First-principles data

Q: What does r2SCAN+rVV10 give for VTe4At (P-1)?
A: The mean Bader charge (V) is 1.14 e, the mean Bader charge (Te) is -0.20 e and the mean Bader charge (At) is -0.34 e.

Task: estimate the r2SCAN+rVV10 result for triclinic C₁₅H₂₃AlSi (P1̄, triclinic).
Answer: mean Bader charge (Al) 2.33 e, mean Bader charge (Si) 2.93 e, mean Bader charge (C) -0.37 e and mean Bader charge (H) 0.01 e

Q: What does r2SCAN give for tetragonal Ge3 Pt4 Sr2 Zn1 (P4̄m2, tetragonal)?
A: The mean Bader charge (Sr) is 1.44 e, the mean Bader charge (Pt) is -1.05 e, the mean Bader charge (Zn) is 0.42 e and the mean Bader charge (Ge) is 0.30 e.

Task: estimate the r2SCAN result for tetragonal Ag1 Ni9 Ta2 (P4/mmm, tetragonal).
Answer: mean Bader charge (Ta) 1.35 e, mean Bader charge (Ni) -0.28 e and mean Bader charge (Ag) -0.17 e

Task: estimate the r2SCAN result for monoclinic Ag5 Ca4 Ge3 (Cm, monoclinic).
Answer: mean Bader charge (Ca) 1.40 e, mean Bader charge (Ag) -0.65 e and mean Bader charge (Ge) -0.78 e

Task: estimate the r2SCAN+rVV10 result for triclinic C₆H₃B₃F₉K₃ (P1̄, triclinic).
Answer: mean Bader charge (K) 0.91 e, mean Bader charge (B) 2.39 e, mean Bader charge (C) -0.36 e, mean Bader charge (H) 0.01 e and mean Bader charge (F) -0.86 e

Q: What does r2SCAN give for orthorhombic Ca2 Hg1 Pd2 (Immm, orthorhombic)?
A: The mean Bader charge (Ca) is 1.37 e, the mean Bader charge (Pd) is -1.05 e and the mean Bader charge (Hg) is -0.65 e.

Q: What does r2SCAN give for andalusite (Al₂SiO₅)?
A: The mean Bader charge (Al) is 2.60 e, the mean Bader charge (Si) is 3.33 e and the mean Bader charge (O) is -1.70 e.

Task: estimate the r2SCAN result for Rb2NpTa3O12 (R-3m).
Answer: mean Bader charge (Rb) 0.92 e, mean Bader charge (Np) 2.99 e, mean Bader charge (Ta) 3.06 e and mean Bader charge (O) -1.17 e

Q: What does r2SCAN give for Rb2NaBiF6 (Fm-3m)?
A: The mean Bader charge (Rb) is 0.91 e, the mean Bader charge (Na) is 0.90 e, the mean Bader charge (Bi) is 2.19 e and the mean Bader charge (F) is -0.82 e.

Task: estimate the r2SCAN result for Ta2Te4O13 (P-1).
Answer: mean Bader charge (Ta) 3.09 e, mean Bader charge (Te) 2.47 e and mean Bader charge (O) -1.23 e

Task: estimate the r2SCAN result for rhombohedral O6 Sn1 Sr4 (R3̄c, rhombohedral).
Answer: mean Bader charge (Sr) 1.57 e, mean Bader charge (Sn) 2.39 e and mean Bader charge (O) -1.45 e

Q: What does r2SCAN give for tetragonal Ir1 O12 Sr4 Ti3 (P4/m, tetragonal)?
A: The mean Bader charge (Sr) is 1.63 e, the mean Bader charge (Ti) is 2.31 e, the mean Bader charge (Ir) is 1.84 e and the mean Bader charge (O) is -1.28 e.

Task: estimate the r2SCAN+rVV10 result for Sr2ZnAs2 (Ibam).
Answer: mean Bader charge (Sr) 1.42 e, mean Bader charge (Zn) 0.36 e and mean Bader charge (As) -1.60 e

Q: What does r2SCAN give for tetragonal Ir2 La1 Sb2 (P4/nmm, tetragonal)?
A: The mean Bader charge (La) is 1.62 e, the mean Bader charge (Ir) is -1.15 e and the mean Bader charge (Sb) is 0.34 e.

Q: What does r2SCAN give for cubic Ge1 Rh2 Zn1 (Fm3̄m, cubic)?
A: The mean Bader charge (Rh) is -0.49 e, the mean Bader charge (Zn) is 0.55 e and the mean Bader charge (Ge) is 0.43 e.

Task: estimate the r2SCAN result for orthorhombic Cu2 Si3 Zr2 (Cmcm, orthorhombic).
Answer: mean Bader charge (Zr) 1.49 e, mean Bader charge (Cu) -0.37 e and mean Bader charge (Si) -0.75 e

Task: estimate the r2SCAN result for orthorhombic Au1 C1 Sb1 Sc4 (Cmcm, orthorhombic).
Answer: mean Bader charge (Sc) 1.59 e, mean Bader charge (Au) -2.27 e, mean Bader charge (C) -2.23 e and mean Bader charge (Sb) -1.87 e

Task: estimate the r2SCAN result for Na4CaCl6 (Cmcm).
Answer: mean Bader charge (Na) 0.88 e, mean Bader charge (Ca) 1.63 e and mean Bader charge (Cl) -0.86 e

Q: What does r2SCAN give for orthorhombic Ba2 Pd1 (Pnma, orthorhombic)?
A: The mean Bader charge (Ba) is 0.94 e and the mean Bader charge (Pd) is -1.88 e.

Task: estimate the r2SCAN+rVV10 result for monoclinic Bi1 I6 K1 Na2 (C2, monoclinic).
Answer: mean Bader charge (K) 0.81 e, mean Bader charge (Na) 0.87 e, mean Bader charge (Bi) 1.21 e and mean Bader charge (I) -0.63 e

Q: What does r2SCAN give for trigonal Cu3 Ir2 Sc4 (P3̄m1, trigonal)?
A: The mean Bader charge (Sc) is 1.54 e, the mean Bader charge (Ir) is -2.15 e and the mean Bader charge (Cu) is -0.62 e.

Q: What does r2SCAN give for tetragonal Cu2 In2 Ir1 Pd1 Ti2 (P4̄m2, tetragonal)?
A: The mean Bader charge (Ti) is 1.44 e, the mean Bader charge (Ir) is -1.71 e, the mean Bader charge (Pd) is -1.18 e, the mean Bader charge (Cu) is -0.33 e and the mean Bader charge (In) is 0.33 e.

Q: What does r2SCAN+U give for triclinic Fe7 O48 P12 Te1 (P1, triclinic)?
A: The mean Bader charge (Fe) is 2.10 e, the mean Bader charge (P) is 3.90 e, the mean Bader charge (Te) is 3.66 e and the mean Bader charge (O) is -1.36 e.

Task: estimate the r2SCAN result for hexagonal Al3 Mg3 Pd1 Sn2 (P6̄2m, hexagonal).
Answer: mean Bader charge (Mg) 1.57 e, mean Bader charge (Pd) -3.70 e, mean Bader charge (Al) 1.16 e and mean Bader charge (Sn) -2.25 e

Task: estimate the r2SCAN result for hexagonal In1 Sc2 (P6₃/mmc, hexagonal).
Answer: mean Bader charge (Sc) 1.23 e and mean Bader charge (In) -2.46 e

Task: estimate the r2SCAN result for Ag2Mo3O10 (C2/m).
Answer: mean Bader charge (Ag) 0.78 e, mean Bader charge (Mo) 2.82 e and mean Bader charge (O) -1.00 e

Q: What does r2SCAN give for Ni8B2As (C2/m)?
A: The mean Bader charge (Ni) is 0.08 e, the mean Bader charge (B) is -0.22 e and the mean Bader charge (As) is -0.19 e.

Task: estimate the r2SCAN+U result for triclinic Fe5 O24 P6 W1 (P1, triclinic).
Answer: mean Bader charge (Fe) 1.88 e, mean Bader charge (W) 3.00 e, mean Bader charge (P) 3.90 e and mean Bader charge (O) -1.49 e

Task: estimate the r2SCAN+U result for tetragonal Al1 Ni1 O6 Te1 (P4₂nm, tetragonal).
Answer: mean Bader charge (Ni) 1.54 e, mean Bader charge (Al) 2.60 e, mean Bader charge (Te) 3.47 e and mean Bader charge (O) -1.27 e

Q: What does r2SCAN give for AgS (Cmcm)?
A: The mean Bader charge (Ag) is 0.44 e and the mean Bader charge (S) is -0.44 e.

Task: estimate the r2SCAN+rVV10 result for K4NaCuO2Se (P4/mmm).
Answer: mean Bader charge (K) 0.77 e, mean Bader charge (Na) 0.86 e, mean Bader charge (Cu) 0.30 e, mean Bader charge (O) -1.35 e and mean Bader charge (Se) -1.53 e